Simulation summary

According to revPBE, Pt2Si in I4/mmm has a calculated band gap of 0.00 eV.